| Formula | Symmetry | Functional | Result |
|---|---|---|---|
| Nb3Te2 | I4/mmm | r²SCAN | intraband plasma frequency Ω_p 4.1 eV; ⟨v_F²⟩^(1/2) 0.56 ×10⁶ m/s; spin-summed Fermi-level DOS 0.48 per eV per atom; λ 0.51; electron–phonon transport coupling constant λ_tr 0.54; phonon energy at which the cumulative transport electron-phonon coupling reaches half its total 17 meV |
| InAlN2 | Pna2_1 | r²SCAN | phonon free energy at 50 K 80 meV per atom; phonon free energy at 100 K 79 meV per atom; phonon free energy at 200 K 72 meV per atom; phonon free energy at 298 K 58 meV per atom; phonon free energy at 600 K -15 meV per atom; phonon free energy at 1000 K -167 meV per atom |